crystal, space group, functional, result
AlGeTe3, "P-31m, #162", r²SCAN+rVV10, convex hull distance ΔE_hull 0.0 meV atom⁻¹; cohesive energy per atom 3.36 eV atom⁻¹; density 5.37 g/cc; ΔE_f with SOC -0.289 eV atom⁻¹
elpasolite Cs2KScCl6, Fm-3m, r²SCAN+rVV10, convex hull distance ΔE_hull 0.0 meV atom⁻¹; cohesive energy per atom 3.94 eV atom⁻¹; density 2.96 g/cc
LiLa(CO3)2, C2/c, r2SCAN, convex hull distance ΔE_hull 0.0 meV atom⁻¹; cohesive energy per atom 6.12 eV atom⁻¹; density 3.90 g/cc
Cu2MgSnTe4, "I-4, #82", r²SCAN+rVV10, convex hull distance ΔE_hull 30 meV atom⁻¹; cohesive energy per atom 3.30 eV atom⁻¹; density 5.50 g/cc; ΔE_f with SOC -0.346 eV atom⁻¹
BaAl2S4 (barium thioaluminate), "Cccm, #66", r²SCAN+rVV10, convex hull distance ΔE_hull 0.0 meV atom⁻¹; cohesive energy per atom 4.88 eV atom⁻¹; density 3.00 g/cc
Cs2SiAs2, "Ibam, #72", r²SCAN+rVV10, convex hull distance ΔE_hull 0.0 meV atom⁻¹; cohesive energy per atom 3.12 eV atom⁻¹; density 4.22 g/cc
Sr2Mn2O5, "Pbam, #55", r²SCAN+U, convex hull distance ΔE_hull 0.0 meV atom⁻¹; density 5.35 g/cc
BaIr(PO4)2, C2/m, r2SCAN, convex hull distance ΔE_hull 32 meV atom⁻¹; cohesive energy per atom 5.48 eV atom⁻¹; density 5.27 g/cc; ΔE_f with SOC -2.273 eV atom⁻¹